Crystal & Case & Functional & Remark & E$_{int}$ at R = 2 Å [eV] & E$_{int}$ at R = 2.2 Å [eV] & E$_{int}$ at R = 2.4 Å [eV] & E$_{int}$ at R = 2.6 Å [eV] & E$_{int}$ at R = 2.8 Å [eV] \\
\hline
isolated neutral Ca–In atom pair & ΔE = E$_{pair}$ − ΣE_atom, lowest electronic state identified & scalar-relativistic r²SCAN & not checked against measurements & 3.774 & 1.456 & 0.237 & -0.338 & -0.546 \\